Calculations on an In atom (bonded to 6 O; 3.85 Å from the defect) at an O vacancy (charge +2; the missing O was bonded to 3 In and 1 Zn; nearest metals Zn at 2.5 Å, In at 2.6 Å, In at 2.7 Å, In at 2.7 Å and In at 3.0 Å) in a-InZnO (In:Zn = 5:1) with HSE06 on r2SCAN geometries (remark: such values missed their lab check, which had only other elements; a learned potential made the glass) yield a quadrupole coupling C_Q of ¹¹⁵In of 230 MHz.

With r²SCAN, we obtain for an In atom (bonded to 5 O at 2.08 to 2.20 Å) in amorphous In-Ga-Zn-O (In:Ga:Zn = 2:3:1) (defect-free quenched configuration #1) (remark: such values missed their lab check, which had only other elements; a learned potential made the glass) a quadrupole coupling C_Q of ¹¹⁵In of 155 MHz and a field-gradient asymmetry η of 0.71.

With r²SCAN, we obtain for an In atom (with a share of the trapped electrons; neighbours O at 2.16, 2.17, 2.26 and 2.28 Å; nearest metal In at 2.93 Å; 3.53 Å from the defect) at interstitial H (charge -1; as a hydroxyl; nearest metals In at 2.6 Å, In at 2.7 Å, In at 3.0 Å, In at 3.2 Å and In at 3.2 Å) in amorphous-phase In2O3 (remark: such values missed their lab check, which had only other elements; a learned potential made the glass; it may ionize in a larger cell; metals trap two of the electrons, and in HSE06 such forms are almost never as stable as charge +1; includes a lasting rearrangement of the glass) a quadrupole coupling C_Q of ¹¹⁵In of 204 MHz and a field-gradient asymmetry η of 0.53.

Calculations on an In atom (bonded to 5 O; 3.67 Å from the defect) at interstitial H (charge -1; as H on metal; nearest metals Zn at 1.7 Å, In at 1.8 Å, Zn at 2.6 Å, Ga at 3.2 Å and Zn at 3.2 Å) in amorphous In-Ga-Zn-O (In:Ga:Zn = 1:1:4) with HSE06 on r2SCAN geometries (remark: such values missed their lab check, which had only other elements; a learned potential made the glass; usually not the lowest form at this charge) yield a quadrupole coupling C_Q of ¹¹⁵In of -290 MHz.

With r²SCAN, we obtain for an In atom (bonded to 5 O at 2.04 to 2.22 Å) in a-InGaO (In:Ga = 2:1) (defect-free quenched configuration #1) (remark: such values missed their lab check, which had only other elements; a learned potential made the glass) a quadrupole coupling C_Q of ¹¹⁵In of 118 MHz and a field-gradient asymmetry η of 0.88.

With HSE06 on r2SCAN geometries, we obtain for an In atom (bonded to 5 O; to 6 O without the defect; 2.41 Å from the defect) at an O vacancy (charge 0; the missing O was bonded to 1 In, 1 Ga and 1 Zn; nearest metals Ga at 1.7 Å, Zn at 1.8 Å, In at 2.4 Å, Zn at 3.2 Å and In at 3.4 Å) in amorphous InGaZnO4 (remark: such values missed their lab check, which had only other elements; a learned potential made the glass) a quadrupole coupling C_Q of ¹¹⁵In of -160 MHz.

Calculations on an In atom (bonded to 6 O; 3.90 Å from the defect) at interstitial H (charge +1; as a hydroxyl; nearest metals Zn at 2.4 Å, In at 2.7 Å, Ga at 2.8 Å, In at 2.8 Å and Zn at 3.0 Å) in amorphous In-Ga-Zn-O (In:Ga:Zn = 5:1:3) with r²SCAN (remark: such values missed their lab check, which had only other elements; a learned potential made the glass) yield a quadrupole coupling C_Q of ¹¹⁵In of -135 MHz and a field-gradient asymmetry η of 0.54.

Calculations on an In atom (bonded to 5 O at 2.04 to 2.38 Å) in amorphous In-Ga-Zn-O (In:Ga:Zn = 10:1:1) (defect-free quenched configuration #4) with r2SCAN with semicore states (remark: such values missed their lab check, which had only other elements; a learned potential made the glass) yield a quadrupole coupling C_Q of ¹¹⁵In of -336 MHz.

Calculations on an In atom (bonded to 6 O; 2.65 Å from the defect) at interstitial H (charge -1; as a hydroxyl; nearest metals In at 2.4 Å, In at 2.7 Å, In at 2.7 Å, In at 2.8 Å and In at 3.0 Å) in a-InGaO (In:Ga = 1:2) with r²SCAN (remark: such values missed their lab check, which had only other elements; a learned potential made the glass; it may ionize in a larger cell; metals trap two of the electrons, and in HSE06 such forms are almost never as stable as charge +1; includes a lasting rearrangement of the glass) yield a quadrupole coupling C_Q of ¹¹⁵In of -188 MHz and a field-gradient asymmetry η of 0.28.

With LAK on r2SCAN geometries, we obtain for an In atom (bonded to 6 O; 3.94 Å from the defect) at interstitial H (charge -1; as H on metal; nearest metals In at 1.8 Å, In at 2.0 Å, In at 2.9 Å, In at 2.9 Å and In at 3.0 Å) in amorphous In-Zn oxide (In:Zn = 1:1) (remark: such values missed their lab check, which had only other elements; a learned potential made the glass; usually not the lowest form at this charge) a quadrupole coupling C_Q of ¹¹⁵In of -168 MHz.

Calculations on an In atom (bonded to 5 O at 2.08 to 2.21 Å) in amorphous In-Zn oxide (In:Zn = 2:1) (defect-free, quenched sample 1) with r2SCAN with semicore states (remark: such values missed their lab check, which had only other elements; a learned potential made the glass) yield a quadrupole coupling C_Q of ¹¹⁵In of 316 MHz.

With r2SCAN with semicore states, we obtain for an In atom (bonded to 6 O at 2.06 to 2.35 Å) in amorphous In-Ga-Zn oxide (In:Ga:Zn = 3:1:1) (defect-free, quenched sample 2) (remark: such values missed their lab check, which had only other elements; a learned potential made the glass) a quadrupole coupling C_Q of ¹¹⁵In of -274 MHz.

Calculations on an In atom (bonded to 4 O and 1 H; to 6 O without the defect; 1.79 Å from the defect) at an O vacancy holding two H (charge +2; as one H on metal and a hydroxyl; the missing O was bonded to 1 In and 2 Ga; nearest metals In at 1.8 Å, Ga at 1.8 Å, Ga at 2.7 Å, Ga at 2.9 Å and Ga at 3.5 Å) in a-InGaO (In:Ga = 3:1) with r²SCAN (remark: such values missed their lab check, which had only other elements; a learned potential made the glass) yield a quadrupole coupling C_Q of ¹¹⁵In of 289 MHz and a field-gradient asymmetry η of 0.28.

Calculations on an In atom (with a share of the trapped electrons; neighbours O at 2.13, 2.14 and 2.26 Å; nearest metal Zn at 2.57 Å; 2.4 Å from the defect) at interstitial H (charge -1; as a hydroxyl; nearest metals In at 2.4 Å, In at 2.5 Å, Ga at 2.6 Å, Zn at 2.7 Å and Zn at 2.8 Å) in amorphous In-Ga-Zn-O (In:Ga:Zn = 3:1:2) with r²SCAN (remark: such values missed their lab check, which had only other elements; a learned potential made the glass; metals trap two of the electrons, and in HSE06 such forms are almost never as stable as charge +1) yield a quadrupole coupling C_Q of ¹¹⁵In of -410 MHz and a field-gradient asymmetry η of 0.55.

Calculations on an In atom (bonded to 5 O; to 6 O without the defect; 2.49 Å from the defect) at an O vacancy holding one H (charge -1; as H on metal; the missing O was bonded to 1 In, 1 Ga and 2 Zn; nearest metals Ga at 1.7 Å, Zn at 2.1 Å, In at 2.5 Å, Zn at 2.9 Å and Zn at 3.5 Å) in amorphous In-Ga-Zn-O (In:Ga:Zn = 4:2:3) with LAK on r2SCAN geometries (remark: such values missed their lab check, which had only other elements; a learned potential made the glass; it may ionize in a larger cell; metals trap two of the electrons, and in HSE06 such forms are almost never as stable as charge +1) yield a quadrupole coupling C_Q of ¹¹⁵In of 253 MHz.

Calculations on an In atom (bonded to 5 O and 1 H; to 6 O without the defect; 2.04 Å from the defect) at an O vacancy holding one H (charge +1; as H on metal; the missing O was bonded to 1 In, 1 Ga and 1 Zn; nearest metals Zn at 1.7 Å, In at 2.1 Å, Ga at 2.5 Å, Ga at 3.0 Å and Zn at 3.6 Å) in amorphous In-Ga-Zn-O (In:Ga:Zn = 2:1:1) with LAK on r2SCAN geometries (remark: such values missed their lab check, which had only other elements; a learned potential made the glass; includes a lasting rearrangement of the glass) yield a quadrupole coupling C_Q of ¹¹⁵In of -133 MHz.